{"formula": "ilmenite cadmium metastannate", "case": "scandium on the tin site (ScSn), 1 in every 8 substituted", "xc": "DFT-PBEsol", "energy of substitution [eV]": -2.43}
{"formula": "Ba3Li2ZnCd3Ga6", "sg": "C2", "xc": "SOGGA11", "remark": "doubtful: it includes the strain energy of another functional's geometry", "E_form [eV/atom]": -0.34}
{"formula": "monoclinic SiGe₃C₄", "sg": "Cm", "xc": "HSEsol", "calculated band gap [eV]": 2.82}
{"formula": "tetragonal Ca₄Sn₂N(001) slab", "sg": "I4₁/amd", "case": "thickness t = 14.3 Å", "xc": "DFT-r2SCAN", "E_surf [J m⁻²]": 0.55}